Within r2SCAN+rVV10, F-43m BP(100) on 4H SiC(10-10), fit 3 is found to have a work of separation W_sep of 3.39 J/m^2, a shortest nearest-neighbor distance across the interface of 1.76 Å and an interfacial dipole shift of -0.0729 eV.
α-Ga(100) on top of cubic InAs(111)A, fit 2 was studied in r2SCAN+rVV10, where its shortest nearest-neighbor distance across the interface equals 2.46 Å and its interfacial dipole shift equals -0.348 eV.
the interface between Sn(100) and Mo₂N(100) (anti-anatase structure) was studied in r2SCAN+rVV10, where its work of separation W_sep equals 2.10 J/m^2, its θc equals 0 degrees and its interfacial distance equals 2.39 Å.
Within r2SCAN+rVV10, cubic ZrRu(110) on top of rhombohedral RbIO₃(11-20) (remark: this method failed a lab check: work of separation) is found to have a work of separation W_sep of 3.35 J/m^2.
Within r2SCAN+rVV10, monolayer α-In2Se3 (octahedral In down) on Mo(100) (remark: the sheet didn't stay whole) is found to have an unrelaxed work of separation W_sep of 4.93 J/m^2, an interlayer distance of 1.75 Å, a contact work function of 3.94 eV and a ΔE_vac on adding the sheet of 0.947 eV.
the CdSe/Cd₀.₃₁₂₅Mg₀.₆₈₇₅Se₀.₈₇₅Te₀.₁₂₅ heterojunction, pseudomorphic on Zn₀.₁₂₅Cd₀.₈₇₅Se(001) was studied in HSE06 with spin–orbit coupling, where its barrier height for electrons going from CdSe to Cd₀.₃₁₂₅Mg₀.₆₈₇₅Se₀.₈₇₅Te₀.₁₂₅ equals 0.838 eV, its barrier height for holes going from CdSe to Cd₀.₃₁₂₅Mg₀.₆₈₇₅Se₀.₈₇₅Te₀.₁₂₅ equals 0.221 eV, its calculated Eg(CdSe) equals 1.37 eV and its calculated Eg(Cd₀.₃₁₂₅Mg₀.₆₈₇₅Se₀.₈₇₅Te₀.₁₂₅) equals 2.43 eV.
Within r2SCAN+rVV10 with HSE06 band edges, cubic CdSe(100) on orthorhombic Sb₂Se₃(100) is found to have a barrier height for holes going from CdSe to Sb₂Se₃ of 0.258 eV and a barrier height for electrons going from Sb₂Se₃ to CdSe of 0.307 eV.
Within r2SCAN+rVV10, Fm-3m NaCl(100) on P21/c ZnAs2(100) is found to have a work of separation W_sep of 0.229 J/m^2, a shortest nearest-neighbor distance across the interface of 3.04 Å and an interfacial dipole shift of -0.660 eV.